Calculated properties

When the reaction C6H15OSi* + H2O → C6H16OSi + OH* at a full inhibitor layer of butyl(dimethylamino)dimethylsilane (bound by SiMe2(nBu)(NMe2) + H* → SiC6H15* + C2H7N; 2.5 per nm²) on amorphous HfO₂ film surface with an areal OH density of 6.7/nm² (A = 1.19 nm², P = 10 Pa) is calculated with transition-state theory on rev-vdW-DF2//r²SCAN+rVV10 (remark: r2SCAN+rVV10 missed its lab check on layers' densities and losses; one patch of a glass that a learned potential made; other bonds change too), the Arrhenius activation energy of desorption of the gaseous product (250 °C) is 0.91 eV and the log10 of the rate constant of desorption of the gaseous product in s⁻¹ (250 °C) is 10.8.